At the PBEsol level, ⅔ F + ⅓ OH on the Si face of 3C-SiC(111) (remark: counted from the hydrogen-terminated face) shows an induced surface stress Δσ<sub>s</sub> of -0.0386 N/m.
At the PBEsol level, ⅔ CN + ⅓ P on the C face of 3C-SiC(111) at +1% strain (remark: counted from the hydrogen-terminated face) shows an induced surface stress Δσ<sub>s</sub> of -5.21 N/m.